Calculated properties

crystal	system	theory	remark	stable charge state across the a-InGaZn$_{4}$O$_{7}$ band gap [e]
In_i near the a-HfO$_{2}$/a-InGaZn$_{4}$O$_{7}$ interface	6.0 Å into the amorphous HfO2 from interface 1, bonded to 6 O at charge +3, bonded to 1 Hf + 3 O at charge +1	HISS	one site in one model; shallow levels aren't counted	3